Calculated properties

| Compound | Symmetry | Theory | avg. NN distance at the Ba site (6 neighbors) [Å] |
|---|---|---|---|
| NaAuBaSe2 | P2/c | r²SCAN | 3.305 |
| AuBaO₂ | C2/m, No. 12 | HSE | 2.731 |